DFT results

## CaZnSiTe4 in I-4, no. 82
LAK results
enthalpy of formation: -0.62 eV atom⁻¹